SrCaTi2O6 (space group Pmn21)
functional: DFT-HSE06
computed bandgap: 3.82 eV

Ba8Bi8AuCl39 (space group P2)
functional: HSEsol
computed bandgap: 1.83 eV

Mg4CdO5 (space group I4/m)
functional: DFT-HSE06
computed bandgap: 4.01 eV

tetragonal Ta2Co2GaSb (space group P-4m2)
functional: DFT-HSE06
computed bandgap: 0.98 eV

orthorhombic CuGa14TaN16 (space group Pmm2)
functional: r²SCANh
computed bandgap: 1.16 eV

monoclinic LaTa2O6 (space group C2/m)
functional: DFT-r2SCAN
computed bandgap: 0.00 eV

rhombohedral Au3Ti6N4 (space group R3m)
functional: DFT-r2SCAN
computed bandgap: 0.00 eV

orthorhombic KSr4SiS4 (space group Pban)
functional: DFT-HSE06
computed bandgap: 1.16 eV

orthorhombic VNiB3 (space group Pmma)
functional: DFT-r2SCAN
computed bandgap: 0.00 eV

Zr4In2C3Bi2 (space group P-3m1)
functional: r²SCAN+rVV10
computed bandgap: 0.00 eV

TaAlSi (space group Fdd2)
functional: DFT-HSE06
computed bandgap: 0.00 eV

monoclinic GeTa2O6 (space group Cc)
functional: G0W0 with spin-orbit coupling
computed bandgap: 3.99 eV